compound & symmetry & theory & result \\
\hline
Ti3O3N2 & Cm & r²SCAN & maximum Pockels coefficient r_max 7.21 pm/V; largest EO figure of merit n³r 158 pm/V; highest n³r normalized by the relative permittivity in the field direction 3.50 pm/V \\
Hf7ZrO16 & I-4m2 & r²SCAN & maximum Pockels coefficient r_max 0.22 pm/V; largest EO figure of merit n³r 2.30 pm/V; highest n³r normalized by the relative permittivity in the field direction 0.11 pm/V \\
RhPS & P213 & r²SCAN & maximum Pockels coefficient r_max 0.10 pm/V; largest EO figure of merit n³r 6.06 pm/V; highest n³r normalized by the relative permittivity in the field direction 0.33 pm/V; index of refraction 3.955 \\
InGaN2 & Pmc21 & r²SCAN & maximum Pockels coefficient r_max 2.07 pm/V; largest EO figure of merit n³r 35.6 pm/V; highest n³r normalized by the relative permittivity in the field direction 2.87 pm/V \\
LiAsF6·3H2O & P63mc & r2SCAN and r2SCAN+rVV10 & maximum Pockels coefficient r_max 1.01 pm/V; largest EO figure of merit n³r 2.79 pm/V; highest n³r normalized by the relative permittivity in the field direction 0.43 pm/V \\
ZnSnAsP & I212121 & r²SCAN & maximum Pockels coefficient r_max 3.50 pm/V; largest EO figure of merit n³r 144 pm/V; highest n³r normalized by the relative permittivity in the field direction 10.2 pm/V \\
Ba5(PO4)3F & P63/m & r²SCAN & maximum Pockels coefficient r_max 0.00 pm/V; largest EO figure of merit n³r 0.00 pm/V; highest n³r normalized by the relative permittivity in the field direction 0.00 pm/V \\
zinc aluminum telluride & P-42m & r2SCAN and r2SCAN+rVV10 & maximum Pockels coefficient r_max 3.34 pm/V; largest EO figure of merit n³r 67.4 pm/V; highest n³r normalized by the relative permittivity in the field direction 6.82 pm/V \\
BaAu2SnS4 & C2221 & r2SCAN and r2SCAN+rVV10 & maximum Pockels coefficient r_max 2.29 pm/V; largest EO figure of merit n³r 40.8 pm/V; highest n³r normalized by the relative permittivity in the field direction 3.42 pm/V \\
MnAlSi & I4mm & r²SCAN & maximum Pockels coefficient r_max 1.28 pm/V; largest EO figure of merit n³r 110 pm/V; highest n³r normalized by the relative permittivity in the field direction 2.98 pm/V \\
ZnO & P63mc & r²SCAN & maximum Pockels coefficient r_max 4.28 pm/V; largest EO figure of merit n³r 40.6 pm/V; highest n³r normalized by the relative permittivity in the field direction 4.35 pm/V \\
gamma-sodium metaaluminate & - & r²SCAN & maximum Pockels coefficient r_max 0.14 pm/V; largest EO figure of merit n³r 0.56 pm/V; highest n³r normalized by the relative permittivity in the field direction 0.08 pm/V \\
LaAlWO6 & P312 & r²SCAN & maximum Pockels coefficient r_max 6.08 pm/V; largest EO figure of merit n³r 52.3 pm/V; highest n³r normalized by the relative permittivity in the field direction 2.20 pm/V \\
aluminum thiophosphate & I-4 & r²SCAN & maximum Pockels coefficient r_max 3.23 pm/V; largest EO figure of merit n³r 33.3 pm/V; highest n³r normalized by the relative permittivity in the field direction 4.86 pm/V \\
Ca4Zn3F14 & P-62m & r²SCAN & maximum Pockels coefficient r_max 1.55 pm/V; largest EO figure of merit n³r 5.69 pm/V; highest n³r normalized by the relative permittivity in the field direction 0.37 pm/V \\
CaMg2WO6 & R3 & r²SCAN & maximum Pockels coefficient r_max 7.25 pm/V; largest EO figure of merit n³r 52.2 pm/V; highest n³r normalized by the relative permittivity in the field direction 3.35 pm/V \\
Mg2TiSnO6 & R3 & r²SCAN & maximum Pockels coefficient r_max 9.28 pm/V; largest EO figure of merit n³r 80.8 pm/V; highest n³r normalized by the relative permittivity in the field direction 4.36 pm/V \\
magnesium indium telluride & I-4 & r2SCAN and r2SCAN+rVV10 & maximum Pockels coefficient r_max 6.59 pm/V; largest EO figure of merit n³r 136 pm/V; highest n³r normalized by the relative permittivity in the field direction 13.2 pm/V \\
boron nitride & P-6m2 & r2SCAN and r2SCAN+rVV10 & maximum Pockels coefficient r_max 4.08 pm/V; largest EO figure of merit n³r 39.0 pm/V; highest n³r normalized by the relative permittivity in the field direction 6.19 pm/V \\
MgZnS2 & Pna21 & r²SCAN & maximum Pockels coefficient r_max 0.42 pm/V; largest EO figure of merit n³r 4.06 pm/V; highest n³r normalized by the relative permittivity in the field direction 0.53 pm/V \\
CaTiTeO6 & P312 & r²SCAN & maximum Pockels coefficient r_max 4.19 pm/V; largest EO figure of merit n³r 37.3 pm/V; highest n³r normalized by the relative permittivity in the field direction 2.35 pm/V \\
TaSeO5 & P1 & r²SCAN & maximum Pockels coefficient r_max 5.10 pm/V; largest EO figure of merit n³r 32.7 pm/V; highest n³r normalized by the relative permittivity in the field direction 2.70 pm/V \\
Ca2MgSb2 & Cmc21 & r2SCAN and r2SCAN+rVV10 & maximum Pockels coefficient r_max 2.43 pm/V; largest EO figure of merit n³r 69.2 pm/V; highest n³r normalized by the relative permittivity in the field direction 3.72 pm/V \\
CsPO2N2H4 & P43212 & r²SCAN & maximum Pockels coefficient r_max 0.06 pm/V; largest EO figure of merit n³r 0.26 pm/V; highest n³r normalized by the relative permittivity in the field direction 0.05 pm/V \\
HZO & I41md & r²SCAN & maximum Pockels coefficient r_max 0.07 pm/V; largest EO figure of merit n³r 0.73 pm/V; highest n³r normalized by the relative permittivity in the field direction 0.02 pm/V \\
NaCaAlF6 & P321 & r²SCAN & maximum Pockels coefficient r_max 1.19 pm/V; largest EO figure of merit n³r 3.16 pm/V; highest n³r normalized by the relative permittivity in the field direction 0.57 pm/V \\
27R-silicon carbide & R3m & r²SCAN & maximum Pockels coefficient r_max 0.32 pm/V; largest EO figure of merit n³r 5.45 pm/V; highest n³r normalized by the relative permittivity in the field direction 0.55 pm/V \\
Zn3P2S8 & P-4n2 & r²SCAN & maximum Pockels coefficient r_max 3.83 pm/V; largest EO figure of merit n³r 45.6 pm/V; highest n³r normalized by the relative permittivity in the field direction 5.48 pm/V \\
Hf3O3N2 & Cm & r²SCAN & maximum Pockels coefficient r_max 2.10 pm/V; largest EO figure of merit n³r 24.3 pm/V; highest n³r normalized by the relative permittivity in the field direction 1.39 pm/V \\
HfNiGe & F-43m & r²SCAN & maximum Pockels coefficient r_max 1.53 pm/V; largest EO figure of merit n³r 114 pm/V; highest n³r normalized by the relative permittivity in the field direction 5.15 pm/V; index of refraction 4.202 \\
langasite-type BNGS & - & r²SCAN & maximum Pockels coefficient r_max 1.15 pm/V; largest EO figure of merit n³r 6.97 pm/V; highest n³r normalized by the relative permittivity in the field direction 0.58 pm/V \\
Ba2Nb2O7 & Cmc21 & r²SCAN & maximum Pockels coefficient r_max 43.0 pm/V; largest EO figure of merit n³r 419 pm/V; highest n³r normalized by the relative permittivity in the field direction 6.07 pm/V \\